{"formula": "GaAl₃PAs₃", "sg": "Cm, #8", "case": "-0.8% [010] uniaxial strain", "xc": "PBE", "atomic volume [Å³/atom]": 22.8}